Simulation summary

According to PBEsol on rescaled r2SCAN geometries, a freestanding 0.43-nm-diameter nanowire oriented along the [2-1-10] direction of TaN (tantalum mononitride) [P-6m2] (4 atoms per repeat, as Ta2N2, 300 K, current along the wire) (remark: not checked against measurements) has a ballistic conductance at E − EF = -0.2 eV of 1.82 G₀, a ballistic conductance at E − EF = -0.1 eV of 1.97 G₀, a ballistic conductance at E − EF = +0.1 eV of 2.09 G₀ and a ballistic conductance at E − EF = +0.2 eV of 2.65 G₀.
According to B2GP-PLYP-D3(BJ)//ωB97X-D3(BJ), cleavage of the SI–I bond in gas-phase SI2 (remark: not checked against measurements) has a ΔE_diss(0 K) of 1.55 eV.
According to CCSD(T)//ωB97X-D3(BJ), the gas-phase dissociative electron attachment e⁻ + MgH(OiPr) → Mg(OiPr) + H⁻ (remark: not checked against measurements) has a thermochemical threshold at 0 K of 2.24 eV.
At the r2SCAN-D4//ωB97X-D3(BJ) level, the gas-phase dissociative ionization e⁻ + ZnMe(OSiMe3) → Zn(OSiMe3)⁺ (rearranged) + CH3 + 2 e⁻ (remark: not checked against measurements) shows a thermochemical threshold at 0 K of 9.20 eV.
At the HSE06 on r2SCAN+rVV10 geometries level, the 180° domain wall on (10-10) in R3c LiTaO3 (the X wall, at +2% biaxial strain across the polar axis) (remark: not checked against measurements; the cell's two walls differ) shows a DW energy of 73.9 mJ/m² and an Ea for one-step motion of the whole domain wall, per unit area of 6.3 mJ/m².
According to r2SCAN+rVV10, a 5-atom rhodium nucleus on the surface of monolayer MoS2 (lowest heaped or upright form) has a minimum Rh–Rh distance within the cluster of 2.53 Å, a shortest distance to a surface S atom of 2.17 Å, a sum of the Bader charges of the cluster atoms of 0.68 e, a ms of the cluster (Hirshfeld, net) of 4.0 μ_B and a cluster adhesion energy referenced to the unrelaxed gas-phase cluster in its supported shape (positive means bound) of 8.25 eV.
At the PBEsol ΔSCF on r2SCAN+rVV10 geometries level, an O atom (bonded to C, and to 2 Hf of the surface) of intact adsorbed MeCHO on a-HfO2 (6.7 OH/nm²) (coverage 0.84 per nm²) (remark: not checked against measurements; one small patch, and a learned potential made the glass; a bond of the surface opens) shows a core-level O 1s binding-energy shift (relative to O bonded to C in gaseous MeCHO) of -2.54 eV.
At the B3LYP-D4/C-PCM level, the fourth transition state in the aqueous oxidation of the Ge-Te bond of GeH2(OH)-TeGeH3 (a cluster model of GeTe) by H2O2 (3 further explicit waters, etchant at 1 mol/L, multistep oxidation; at this point: 2 H transfers) shows a Ge–Te(leaving group) distance of 2.669 Å and a magnitude of the unstable-mode frequency of 187 cm^-1.